First-principles data

Calculations on the ligand transfer F* + HBr → Br* + HF, which hands Br to a top Sc atom (originally bonded to 5 F) on ScF₃(100) at its fivefold site (1.62 nm² surface cell) with ωB97M-V//r2SCAN+rVV10 (remark: r2SCAN+rVV10 missed its lab check on barriers; a higher saddle may lie on the way; a lower path may exist; the saddle covers only a later part of the step; the saddle covers only part of the step; the saddle may be that of another motion) yield a reverse reaction barrier with the products still adsorbed of 0.04 eV.
With ωB97M-V//r2SCAN+rVV10, we obtain for the reaction GaCl3(g) → GaCl2* + Cl* (dissociative adsorption; GaCl2 goes to the Sb atom and Cl to the Al atom) at two bonded surface atoms (bare Al and bare Sb) on clean AlSb(110) (1.61 nm² cell) (remark: r2SCAN+rVV10 missed its lab check on barriers; other bonds change too; the saddle may be that of another motion) an activation energy of the reverse reaction of 0.13 eV.
With r2SCAN, we obtain for an unsaturated Si bond (back bonds to two Si and one O) near SiO₂/Si(001), model 3 (0.7 Å into the Si from interface 2, total charge -1, reaction: Si-H + H in a bond of the channel → bare Si + H2) (remark: one path at one site in one model; the bonds that change differ from those named; more than one step, with one saddle converged; the products have a lower arrangement; the same calculation in HSE06 missed its lab check) a reverse reaction barrier of 0.14 eV.
With RPBE//r2SCAN+rVV10, we obtain for the etch step (*Si)Si(OH)3 + H2O(g) + H2O(g) → *SiH + H2O(g) + Si(OH)4(g) (H2O breaking the last Si-Si back bond, with a second H2O as the proton's relay; once the site has reacted with 2 H2O) on Si(110):H (1 H per top Si) (1.25 nm² surface cell) (remark: r2SCAN+rVV10 missed its lab check on barriers; a lower path may exist; in some methods the barrier is that of a needless saddle; may include the relief of strain in an etched pit; the relay never takes the proton) a reverse barrier height (from an intermediate state) of 4.26 eV.
With r2SCAN, we obtain for a regular Si-O bond near the interface of HfO2/nitrided SiO2 on Si(001) (1.4 Å into the amorphous SiO2 from interface 2, the first interface of SiO2 with HfO2, total charge 0, reaction: Si-O + H2 → Si-H + H-O) (remark: one path at one site in one model; an end point may not be fully relaxed; not checked against measurements) a reverse reaction barrier of 0.52 eV.
With r2SCAN+rVV10, we obtain for the etch step SF6(g) → 2 F (each on 1 In) + SF4 (near the surface, with no covalent bond to it) (SF6 breaking its S-F bond) on bare InP(110) (1.47 nm² cell) (remark: not checked against measurements; a spin crossing wasn't calculated; its electronic state is in doubt) an activation energy of the reverse reaction of 1.48 eV.
With HISS, we obtain for an O vacancy near the interface of SiO₂ on Si₀.₇₅Ge₀.₂₅(001) strained to Si (0.9 Å into the Si0.75Ge0.25 from interface 1, total charge 0, reaction: Si-Si + H2O → Si-OH + H-Si) (remark: one path at one site in one model; the bonds that change differ from those named; not checked against measurements) a reverse reaction barrier of 1.63 eV.
Calculations on the etch step (*Ge)GeBr3 + HCl(g) → *GeH + GeBr3Cl(g) (HCl breaking the last Ge-Ge back bond; once the site has reacted with 2 Br2) on Ge(100)-2×1 with the dangling bond of every dimer atom saturated by one Br (1.28 nm² surface cell) with r2SCAN+rVV10 (remark: this method missed its lab check on barriers; a barrierless path may exist; a higher saddle may lie on the way; includes the strain of a crowded layer; may include the relief of strain in an etched pit; other bonds change too; the saddle covers only a later part of the step; the saddle covers only part of the step) yield an E(TS) − E(adsorbed products) of 2.15 eV.